First-principles data

[r2SCAN+rVV10] BaCdTe2 [No. 156] (remark: without LO-TO splitting): ω_max(Γ) = 173 1/cm
[r2SCANh] CdGa18P18S [P1] (remark: without LO-TO splitting): ω_max(Γ) = 407 1/cm